[hybrid DFT (HSE06)] O vacancy with 2 added F atoms near the amorphous Al₂O₃/bixbyite In₂O₃(001) interface, 5.2 Å into the a-Al₂O₃ from interface 1 (remark: one site in one model; the defect moves or rebonds away from this site; not checked against measurements): binding energy (positive if bound) relative to 2 separate atoms of interstitial F 5.2 Å into the amorphous Al2O3 (Fermi level at the CBM of bixbyite In2O3) = 3.15 eV